| Formula | Symmetry | System | Functional | Remark | Result |
|---|---|---|---|---|---|
| the reactant complex of the gas-phase oxidative addition MoI4 + H2O → MoH(OH)I4 | - | triplet | ωB97X-D3(BJ) | - | d(O–H) for the bond broken by the reaction 0.97 Å; Mayer bond order of the O–H bond broken in the reaction 0.94; Mo–O distance (bond formed in the reaction) 2.31 Å; Mo-O MBO (bond formed on reaction) 0.33; Mo–H distance (bond formed in the reaction) 2.79 Å; Mo-H MBO (bond formed on reaction) 0.00 |
| TiN(111), with a full layer of NH in the places of the next N | - | reaction N-H* + Sn(NMe2)4 → N-Sn(NMe2)3* + HNMe2 (first ligand exchange), 0.93 nm² cell | r²SCAN+rVV10 | a structure isn't fully relaxed; the saddle covers only part of the step | ZPE contribution to the surface reaction barrier Ea, referenced to the adsorbed reactant -0.10 eV; change in the transition-state energy on including ZPE, versus separated reactants -0.09 eV |
| amorphous InGaZnO4 (cooled at 3 K/ps) | - | In atom (with a share of the trapped electrons; neighbours O at 2.06, 2.21, 2.41 and 2.42 Å; nearest metal In at 2.85 Å; 2.13 Å from the defect) at an O vacancy with one H 2.1 Å away (charge -1; as H on metal; the missing O was bonded to 2 In, 1 Ga and 1 Zn; the metals nearest to the vacant site are In at 1.3 Å, In at 2.1 Å, Ga at 2.3 Å, Zn at 2.7 Å and Ga at 3.4 Å) | HSE06 ΔSCF on r²SCAN geometries | not checked against measurements; a learned potential made the glass; metals trap two of the electrons, and in HSE06 such forms are almost never as stable as charge +1; without the cell's charged background, about 0.2 eV higher per unit of positive charge | ΔBE(In 3d) relative to the In mean in the defect-free film -0.32 eV |
| amorphous In-Ga-Zn oxide (In:Ga:Zn = 2:1:2) | - | O atom (bonded to 2 In and 1 Ga; 3.82 Å from the defect) at interstitial H (charge -1; as H on metal; nearest metals Ga at 1.7 Å, In at 1.8 Å, Zn at 3.0 Å, In at 3.0 Å and Zn at 3.1 Å) | r2SCAN | not checked against measurements; a learned potential made the glass; usually not the lowest form at this charge; includes a lasting rearrangement of the glass; without the cell's charged background, about 0.2 eV higher per unit of positive charge; with the core hole its sign may differ | O 1s binding energy shift without final-state effects, relative to the O average in the defect-free film 0.15 eV; ΔEB(O 1s, initial state) with respect to the same site in the defect-free cell 0.16 eV |
| ferroelectric o-phase (Pca21) ZrO2 (001) layer between two grounded W (110) contacts | - | 8 cation planes thick, bcc W strained to fit the film, abrupt single-domain model, polarization counted from cubic fluorite, with 1/2 O added for each outermost cation at its top interface | PBEsol with a finer k-mesh on r²SCAN+rVV10 geometries | not checked against measurements | energy difference between the two polarisation directions (upward minus downward) -0.05 J/m^2 |
| V_O complex with 2 N replacing 2 neighboring O, near the a-SiO2/a-InGaZnO4 interface | - | 0.3 Å into the a-SiO2 from interface 1 | HSE06 | one site in one model; the defect moves or rebonds away from this site; this method missed its lab check | isotropic N-14 hyperfine coupling constant of the atom with the largest spin density, charge state +1 33.5 MHz |
| AlAs | F-43m, no. 216 | As knock-on, PKA bonded to 4 Al, 144-atom supercell, T = 0 K, recoil about 3° off [-1-1-1] and 3° from the direction to a bonded neighbor, impact parameter 0.1 Å with the Al atom 2.5 Å ahead, single trajectory at a PKA energy of 11.9 eV | HSE06 on r²SCAN geometries | not checked against measurements | max. PE over trajectory frames (perfect lattice taken as zero) 9.13 eV |
| interfacial B in the Cu(111)/N-TaN(0001) coincidence interface (N-terminated TaN, WC structure type) | - | one solute per 0.66 nm² of interface, lattice-matched at 4:3 surface cells with a 30° twist, mismatch strain of -0.6% and -0.6% taken up by TaN | PBEsol | the same calculation in r2SCAN missed its lab check; an idealized interface, with no sites tried inside the TaN; the fracture surfaces are metastable | ΔW_sep per solute atom (Rice-Wang), solute on the Cu fracture surface, negative for embrittlement 1.18 eV |
| a-In2O3 | - | O atom (bonded to 4 In; 3.14 Å from the defect) at an O vacancy with one H 2.5 Å away (charge -1; as H on metal; the missing O was bonded to 3 In; the metals nearest to the vacant site are In at 1.7 Å, In at 2.0 Å, In at 2.5 Å, In at 3.3 Å and In at 4.0 Å) | LAK on r²SCAN geometries | such values missed their lab check; a learned potential made the glass; it may ionize in a larger cell; metals trap two of the electrons, and in HSE06 such forms are almost never as stable as charge +1 | C_Q (e²qQ/h) of ¹⁷O 1.45 MHz |
| CO2 adsorbed on fluorinated rutile SnO2(110) with 4.7 terminal and 4.7 bridging F per nm² | - | undissociated, 0.78 molecules/nm² | r²SCAN+rVV10 | not checked against measurements; depends on the slab's thickness | adsorption energy (negative if bound) -0.34 eV |
| Zn-alloyed rock-salt MgO containing 8 Zn in place of Mg per 16 formula units | - | one SQS supercell relaxed to zero stress, P1 symmetry, pseudocubic a ≤ b ≤ c | r²SCAN+rVV10 | not checked against measurements | unit-cell edge length a 4.224 Å; b lattice parameter 4.225 Å; c lattice parameter 4.225 Å; volume per formula unit 18.85 Å^3 |
| zinc blende GaP | F-43m, no. 216 | Si substituting for Ga neighboring N substituting for P, energetically preferred configuration in each charge state | HSE06 | the pair may not be bound; not checked against measurements | ε(+1/0) − Ev 1.75 eV; pressure coefficient of the (+1/0) transition level relative to the valence band maximum 10 meV/GPa; d[EC − ε(+1/0)]/dP -29 meV/GPa |
| baddeleyite (ZrO2) | - | Hf substituting for Zr neighboring C substituting for O, charge -1, spin 1/2, on the O site with 4 Zr at a mean 2.21 Å, about C1 symmetry, nucleus: C with 3 Zr at 2.17 to 2.27 Å and 1 Hf at 2.23 Å, part of the defect and with the most spin | HSE06 | this charge is never the stable one | principal ¹³C hyperfine coupling constant of smallest magnitude -34.7 MHz; intermediate-magnitude principal value of the ¹³C hyperfine tensor -36.3 MHz; largest-magnitude principal value of the ¹³C hyperfine tensor 139 MHz; part of the ¹³C hyperfine constant a_iso due to core-electron spin polarization -68.1 MHz |
| BN | F-43m | Bi on B's site | G0W0@r²SCAN + r²SCAN relaxation energies | spin-orbit coupling matters here, and is left out; not converged with the cell's size; an unsure finite-size correction; the host's gap may be too narrow; not checked against measurements | ε(+2/+1) − Ev 3.00 eV |
| rutile (TiO2) | - | F substituting for O neighboring Al substituting for Ti, charge -1, spin 1/2, about C1 symmetry, nucleus: Ti with 6 O at 1.92 to 2.00 Å, 3.57 Å from the atom with the most spin, mean of 2 alike | PBEsol on HSE06 geometries | not checked against measurements | ⁴⁷Ti QCC -11.2 MHz |
| a-InGaZnO (In:Ga:Zn = 3:2:1) | - | In atom (bonded to 4 O and 1 H; to 5 O without the defect; 1.86 Å from the defect) at interstitial H (charge -1; as H on metal; nearest metals Zn at 1.7 Å, In at 1.8 Å, In at 2.6 Å, In at 3.3 Å and Ga at 3.7 Å) | LAK on r²SCAN geometries | such values missed their lab check, which had only other elements; a learned potential made the glass; usually not the lowest form at this charge | ¹¹⁵In nuclear quadrupole coupling constant (C_Q) -150 MHz |